DFT results

Within PBEsol, a ZrCo2As2(100) slab (P4/nmm) (4.0 Å thick film) is found to have a magnetic moment of 0.00 μB/atom.
Within r2SCAN, a Cu2NiO3(100) slab (Pmmn) (5.9 Å thick film) (remark: not the ground state) is found to have a surface energy of 0.99 J/m2.
Within HISS, a slab cut parallel to the (100) plane of BaRh2GeP (t ≈ 8 Å, outermost Rh atoms replaced with Ir) is found to have a work function of 4.07 eV.
Within HSE06, a Ti_Hf center (3-fold site) in Hf4CrN3 (P63/mmc) (4.17% Ti doping) is found to have a net spin moment of the cell of 9.188 μB and a largest spin moment on one atom of 3.441 μB.